Simulation summary

Task: estimate the rev-vdW-DF2 result for the band of the antisymmetric Mo-Cl stretch of Cl bonded to Mo (one mode per cell) at the reacting site before the step O-MoCl4* + SiH4 → O-MoHCl3* + SiH3Cl (earlier: MoCl5 binds at O-H and loses Cl as HCl) on α-cristobalite SiO2(101) with 4.9 single silanols per nm² (1.6 nm² cell).
Answer: mean length of the bonds involved in the stretch 2.254 Å